the reaction PtCl2(CO)2* → PtCl2(CO)* + CO* on Si-terminated PtSi(011) (axes b < a < c) precovered with 3.8 N(CH3)2 per nm² (1.58 nm² cell) was studied in rev-vdW-DF2 (remark: this method missed its lab check on clean surfaces' barriers; any barrier to entering the layer is left out; DFT didn't follow the whole path), where its transition-state energy referenced to the vapour-phase reactant equals -0.44 eV. Within r2SCAN+rVV10//rev-vdW-DF2, the reaction Co(iPr-amd)2* → Co(iPr-amd)* + iPr-amd* on Si-terminated CoSi2(111) precovered with 6.1 H per nm² (1.49 nm² cell, iPr-amd: N,N'-diisopropylacetamidinate) (remark: the same calculation in rev-vdW-DF2 missed its lab check on clean surfaces' barriers; the barrier may be far too high, as the path may not begin at the reactant's lowest pose; a lower path may have been missed; any barrier to entering the layer is left out; may be bound too weakly, as this method favours another spin) is found to have a transition-state energy referenced to the vapour-phase reactant of -1.06 eV.